Calculated properties

* PuRuB4 (space group Cmmm), wavelength: 633, thickness: 10: r2SCAN, for the best-conducting or the mean polarisation (remark: above a zero of ε1 at 0.21 eV that is too damped to count) ħω_p of the lowest plasmon (most conductive polarisation or polarisation average) 19.42 eV
* Zr6NiGa2 (space group P-62m): r2SCAN, for the best-conducting or the mean polarisation (remark: above a zero of ε1 at 3.13 eV that is too damped to count) ħω_p of the lowest plasmon (most conductive polarisation or polarisation average) 16.94 eV
* Sr3Mg2In (space group P-3m1): r2SCAN, for the best-conducting or the mean polarisation ħω_p of the lowest plasmon (most conductive polarisation or polarisation average) 9.77 eV
* Sr4PtCu3 (space group Pmm2), wavelength: 633, thickness: 10: PBEsol, for the best-conducting or the mean polarisation ħω_p of the lowest plasmon (most conductive polarisation or polarisation average) 6.57 eV
* Sc8C3N (space group R-3m): r2SCAN, for the best-conducting or the mean polarisation (remark: above a zero of ε1 at 0.88 eV that is too damped to count) ħω_p of the lowest plasmon (most conductive polarisation or polarisation average) 12.61 eV
* mitrofanovite Pt3Te4 (space group R-3m): r2SCAN+D4, for the best-conducting or the mean polarisation (remark: above a zero of ε1 at 0.99 eV that is too damped to count) ħω_p of the lowest plasmon (most conductive polarisation or polarisation average) 19.24 eV
* NbMoB (space group Cmcm): r2SCAN, for the best-conducting or the mean polarisation (remark: above a zero of ε1 at 1.13 eV that is too damped to count) ħω_p of the lowest plasmon (most conductive polarisation or polarisation average) 23.08 eV
* Sm3NiSi2 (space group Pnma), wavelength: 633, thickness: 10: PBEsol, for the best-conducting or the mean polarisation (remark: above a zero of ε1 at 0.58 eV that is too damped to count) ħω_p of the lowest plasmon (most conductive polarisation or polarisation average) 14.11 eV
* Sn5SbTe4 (space group I4/m), wavelength: 633, thickness: 10: r2SCAN+rVV10, for the best-conducting or the mean polarisation (remark: above a zero of ε1 at 0.83 eV that is too damped to count) ħω_p of the lowest plasmon (most conductive polarisation or polarisation average) 14.82 eV
* SbTeSe4 (space group P2/m): r2SCAN+rVV10, for the best-conducting or the mean polarisation (remark: above a zero of ε1 at 0.48 eV that is too damped to count) ħω_p of the lowest plasmon (most conductive polarisation or polarisation average) 7.62 eV
* MnRhBe2 (space group Fm-3m): r2SCAN, for the best-conducting or the mean polarisation (remark: above a zero of ε1 at 1.46 eV that is too damped to count) ħω_p of the lowest plasmon (most conductive polarisation or polarisation average) 23.47 eV
* TiTe5 (space group Cmcm): r2SCAN, for the best-conducting or the mean polarisation (remark: above a zero of ε1 at 0.24 eV that is too damped to count) ħω_p of the lowest plasmon (most conductive polarisation or polarisation average) 17.02 eV
* Na12LiTl6 (space group R-3): r2SCAN+rVV10, for the best-conducting or the mean polarisation ħω_p of the lowest plasmon (most conductive polarisation or polarisation average) 8.74 eV
* 2H-TaSe2: r2SCAN, for the best-conducting or the mean polarisation ħω_p of the lowest plasmon (most conductive polarisation or polarisation average) 0.99 eV
* U2Ni3Si6 (space group Cmmm): r2SCAN, for the best-conducting or the mean polarisation (remark: above a zero of ε1 at 0.23 eV that is too damped to count) ħω_p of the lowest plasmon (most conductive polarisation or polarisation average) 17.64 eV
* BaAgO2 (space group P4/mmm), wavelength: 633, thickness: 10: PBEsol, for the best-conducting or the mean polarisation ħω_p of the lowest plasmon (most conductive polarisation or polarisation average) 2.26 eV, interband onset energy (interband ε₂ = 1, best-conducting or average polarisation) 0.98 eV
* D019 WIr3: r2SCAN, for the best-conducting or the mean polarisation (remark: above a zero of ε1 at 1.02 eV that is too damped to count) ħω_p of the lowest plasmon (most conductive polarisation or polarisation average) 13.88 eV
* Fe13Sn2 (space group P-1): r2SCAN, for the best-conducting or the mean polarisation (remark: above a zero of ε1 at 6.02 eV that is too damped to count) ħω_p of the lowest plasmon (most conductive polarisation or polarisation average) 15.58 eV
* Sc6Fe2Al (space group Immm): r2SCAN, for the best-conducting or the mean polarisation (remark: above a zero of ε1 at 0.72 eV that is too damped to count) ħω_p of the lowest plasmon (most conductive polarisation or polarisation average) 13.62 eV
* Zr5AlSn2 (space group I4/mcm), wavelength: 633, thickness: 10: PBEsol, for the best-conducting or the mean polarisation (remark: above a zero of ε1 at 1.71 eV that is too damped to count) ħω_p of the lowest plasmon (most conductive polarisation or polarisation average) 16.04 eV
* rock-salt YS (space group Fm-3m): r2SCAN, for the best-conducting or the mean polarisation ħω_p of the lowest plasmon (most conductive polarisation or polarisation average) 3.06 eV
* K2SnBi (space group Pbcm), wavelength: 633, thickness: 10: r2SCAN, for the best-conducting or the mean polarisation ħω_p of the lowest plasmon (most conductive polarisation or polarisation average) 1.28 eV
* LaYCu10 (space group Pmmm): r2SCAN, for the best-conducting or the mean polarisation (remark: above a zero of ε1 at 3.95 eV that is too damped to count) ħω_p of the lowest plasmon (most conductive polarisation or polarisation average) 9.62 eV
* CrTiTe4 (space group C2/m): r2SCAN, for the best-conducting or the mean polarisation (remark: above a zero of ε1 at 0.96 eV that is too damped to count) ħω_p of the lowest plasmon (most conductive polarisation or polarisation average) 17.45 eV
* Ca8MnFe2N8 (space group C2/m): r2SCAN, for the best-conducting or the mean polarisation (remark: above a zero of ε1 at 0.51 eV that is too damped to count) ħω_p of the lowest plasmon (most conductive polarisation or polarisation average) 11.08 eV
* Ca3N (space group P-3m1): r2SCAN+rVV10, for the best-conducting or the mean polarisation (remark: above a zero of ε1 at 2.58 eV that is too damped to count) ħω_p of the lowest plasmon (most conductive polarisation or polarisation average) 10.54 eV
* Ho2Pt5Si2 (space group P4/mmm): r2SCAN, for the best-conducting or the mean polarisation (remark: above a zero of ε1 at 0.41 eV that is too damped to count) ħω_p of the lowest plasmon (most conductive polarisation or polarisation average) 14.56 eV
* ScIrSi (space group Pnma): r2SCAN+rVV10, for the best-conducting or the mean polarisation (remark: above a zero of ε1 at 0.37 eV that is too damped to count) ħω_p of the lowest plasmon (most conductive polarisation or polarisation average) 19.87 eV
* Cu2Cr3TiSe8 (space group R-3m): r2SCAN, for the best-conducting or the mean polarisation (remark: above a zero of ε1 at 0.47 eV that is too damped to count) ħω_p of the lowest plasmon (most conductive polarisation or polarisation average) 19.30 eV
* Hg8In (space group C2/m): r2SCAN, for the best-conducting or the mean polarisation (remark: above a zero of ε1 at 1.37 eV that is too damped to count) ħω_p of the lowest plasmon (most conductive polarisation or polarisation average) 7.63 eV
* Sr3Au8Sn3 (space group Pnnm): r2SCAN, for the best-conducting or the mean polarisation (remark: above a zero of ε1 at 1.18 eV that is too damped to count) ħω_p of the lowest plasmon (most conductive polarisation or polarisation average) 11.29 eV
* Zr6RuO (space group P-1): r2SCAN, for the best-conducting or the mean polarisation (remark: above a zero of ε1 at 1.11 eV that is too damped to count) ħω_p of the lowest plasmon (most conductive polarisation or polarisation average) 16.71 eV